Formula; Space group; System; Method; Remark; E_form at the VBM (q = +1) [eV]
KAg5S3 (potassium silver sulfide); P-62c; Mn-for-Ag substitution, site 6h at 0.31 0.0 0.25, in the growth that favours it most; r2SCAN with HSE06 band edges; further charges may be stable; 0.04